At the PBEsol+SOC level, the monoclinic BaCoTe₂O₈(100) surface [C2/m, No. 12] (8.5 Å thin film) shows a magnetization M of 0.25 μ_B/atom.
At the vdW-DF3-opt2 level, As substituting for S in a sheet of ZrS2 (1 in 24) (remark: doubtful) shows a work function Φ of 6.43 eV.
At the r2SCAN+SOC level, Au2Ag3 [Fdd2] (remark: doubtful: it includes the strain energy of another functional's geometry) shows a heat of formation of -0.02 eV atom⁻¹.
At the HSE level, the (010) surface of Ga2Al2AsSb3 [Cm] (4.3 Å film) shows a specific surface energy of 0.48 J/m2.